First-principles data

Formula & Case & Functional & Remark & Result \\
\hline
bare monoclinic HfO2(-111) & Cl atom (bonded to B, and to Hf of the surface; one of 2 alike) of intact adsorbed BCl3, coverage 0.76 per nm² & HSE06 ΔSCF on r2SCAN+rVV10 geometries & its lab check passed, but had no case like this & Cl 2p3/2 core-electron binding energy (CEBE) from the adsorbate-free substrate's vacuum level on a scale anchored to one measured line 204.20 eV \\
bare Si(100), with buckled dimers (p(2×2)) & Cl atom (bonded to Si of the surface) of reacted Si2Cl6 (split into Cl5Si2 (on Si) and Cl (on Si)), coverage 0.85 per nm² & PBEsol ΔSCF on r2SCAN+rVV10 geometries & its lab check passed, but had no case like this; other products may be lower & Cl 2p3/2 core-electron binding energy (CEBE) from the adsorbate-free substrate's vacuum level on a scale anchored to one measured line 203.95 eV \\
a-SiO$_2$ functionalized with OH at 4.1 groups/nm² & Cl atom (in Cl2MoO; bonded to Mo; accepting an H bond from O; one of 2 alike) of the adsorbed product of the step O-H* + O-MoOCl3* → (O)2MoOCl2* + HCl (earlier: MoOCl4 binds at O-H and loses Cl as HCl), coverage 0.69 per nm² & HSE06 ΔSCF on r2SCAN+rVV10 geometries & its lab check passed, but had no case like this; one small patch, and a learned potential made the glass; the surface is metastable, as it has a lower form; the product may have lower forms & Cl 2p3/2 core-electron binding energy (CEBE) from the adsorbate-free substrate's vacuum level on a scale anchored to one measured line 205.07 eV \\
adsorbate-free Mo (110) facet & Cl atom (in Cl4W; bonded to W, and to 2 Mo of the surface) of the adsorbed product of the step WCl5 → WCl4* + Cl*, coverage 0.89 per nm² & RPBE ΔSCF on r2SCAN+rVV10 geometries & its lab check passed, but had no case like this; the product may have lower forms & Cl 2p3/2 core-electron binding energy (CEBE) from E$_F$ on a scale anchored to one measured line 199.25 eV \\
bare Ru(0001) & Cl atom (bonded to 3 Ru of the surface) of reacted SiHCl3 (split into Cl2Si (on Ru), H (on Ru) and Cl (on Ru)), coverage 0.99 per nm² & r2SCAN ΔSCF on r2SCAN+rVV10 geometries & its lab check passed, but had no case like this; other products may be lower & Cl 2p3/2 core-electron binding energy (CEBE) from E$_F$ on a scale anchored to one measured line 198.79 eV \\
adsorbate-free Ir (111) facet & Cl atom (bonded to Hf) of intact adsorbed HfCl4, coverage 0.98 per nm² & RPBE ΔSCF on r2SCAN+rVV10 geometries & its lab check passed, but had no case like this; a charge-transfer final state, so the main line may lie higher & Cl 2p3/2 core-electron binding energy (CEBE) from E$_F$ on a scale anchored to one measured line 198.25 eV \\
pristine β-Si$_3$N$_4$(0001) & Cl atom (bonded to Si of the surface) of reacted SiCl4 (split into Cl3Si (on N and Si) and Cl (on Si)), coverage 0.67 per nm² & HSE06 ΔSCF on r2SCAN+rVV10 geometries & its lab check passed, but had no case like this; the surface is metastable, as it has a lower form; other products may be lower & Cl 2p3/2 core-electron binding energy (CEBE) from the adsorbate-free substrate's vacuum level on a scale anchored to one measured line 204.94 eV \\
hydroxylated α-Al$_2$O$_3$(0001) slab carrying 15.3 bridging OH groups per square nanometer of surface & Cl atom (in C3H7Cl2Si; bonded to Si; accepting an H bond from O; one of 2 alike) of the adsorbed product of the step O-H* + Si(nPr)Cl3 → O-Si(nPr)Cl2* + HCl, coverage 0.73 per nm² & HSE06 ΔSCF on r2SCAN+rVV10 geometries & its lab check passed, but had no case like this; the product may have lower forms & Cl 2p3/2 core-electron binding energy (CEBE) from the adsorbate-free substrate's vacuum level on a scale anchored to one measured line 203.91 eV \\